crystal & case & method & remark & minimum interatomic distance between Hf of the adsorbed molecule and O of the substrate surface [Å] & height of the precursor Hf atom above the topmost heavy atom of the undisturbed layer [Å] & net QTAIM (Bader) charge of the adsorbed species [e] \\
\hline
hydroxylated m-ZrO$_2$(-111) with 4.5 bridging OH/nm² & tetrakis(dimethylamido)hafnium adsorbed on a full inhibitor layer of ethanol (bound by EtOH + OH* → C2H5O* + H2O; 4.5 per nm²), less one molecule per cell,, slab cell with a surface area of 1.33 nm² & r2SCAN+rVV10 & - & 2.30 & 0.5 & -0.03 \\
amorphous SiO$_2$ film surface with an areal OH density of 4.1/nm² & HfCl4 adsorbed on a full inhibitor layer of trimethoxy(phenyl)silane (bound by SiPh(OMe)3 + H* → SiC8H11O2* + CH4O; 2.1 per nm²), less one molecule per cell,, slab cell with a surface area of 1.45 nm² & r2SCAN+rVV10 & one patch of a glass that a learned potential made; the reference layer relaxed to a lower form; the slab has a lower form & 2.26 & -3.0 & -0.04 \\